Crystal, Case, Theory, Remark, "Reaction energy to form it from the gases CH4, H2O and H2 [eV]", ΔΔE_ads vs. clean surface (positive = weaker binding) [eV]
CH3CH2O adsorbed on the Ru(0001) surface precovered with 2.9 × 10^14 CH2CHCH2/cm², slab area 1.02 × 10⁻¹⁴ cm² per cell, rev-vdW-DF2, this method missed its lab check on clean surfaces, 0.89, 0.19